Calculated properties

[r²SCAN] B2CoFe2Pt (Fmm2, orthorhombic), (110) slab, film thickness 5.5 Å: DOS within ~0.2 eV of EF = 0.530 states/eV per atom, DOS spin polarization near EF = -45.88 %, maximum atom-resolved spin moment = 3.084 μ_B
[r²SCAN] PtSe2 (R-3m), sheet, 1 layer (remark: doubtful: it includes the strain energy of another functional's geometry): E_form = -0.4 eV per atom
[HSE] BaAuO2 (P63/mmc), (11-20) surface, 10.5 Å film (remark: doubtful: a missing or small moment may come from starting with too little spin, or none): DOS within ~0.2 eV of EF = 0.846 states/eV per atom
[GGA-PBEsol] laurite (ruthenium disulfide): E_form = -0.7 eV per atom; vs measured: formation enthalpy -49.2 kcal/mol (298 K)
[GGA-PBEsol] Cd3Mg3O8Zn2 (Amm2, orthorhombic), neutral Zn_{Mg} defect (site 3 of 3), 32-atom supercell: calculated largest energy gap near the Fermi level = 0.380 eV, calculated occupied-unoccupied gap = 0.380 eV
[HSE] Bi4Hf5 (I4/m, tetragonal), (001) slab, film thickness 3.8 Å: DOS within ~0.2 eV of EF = 0.778 states/eV per atom
[sX-LDA] Cl2I4Rb2Zr (C2/m, monoclinic), (001) slab, film thickness 12.8 Å: ionization potential (IP) = 6.3 eV
[GGA-PBEsol] IrNi5Zn6 (Cmmm, orthorhombic): calculated VBM–CBM gap = 0.0 eV
[r2SCAN+D4] Cd3Zn2SSe4 (R3m), (11-20) surface, 8.3 Å film: calculated smallest direct gap = 2.002 eV
[PET-OMAD-S (machine-learned potential)] CFe2Ga2Y (P4/mmm, tetragonal), La_{Y} defect, substituted fraction x = 1/4: substitutional energy = 0.6 eV
[r2SCAN+D3(BJ)-ATM] AlN7Sc5Y (Cm, monoclinic), neutral V_{Sc} defect (site 4 of 5), 42-atom supercell: calculated largest energy gap near the Fermi level = 0.933 eV, calculated occupied-unoccupied gap = 0.000 eV
[HSE06+D3(BJ)] PdCuBr6 (C2/m), sheet, 2 layers: maximum atom-resolved spin moment = 0.570 μ_B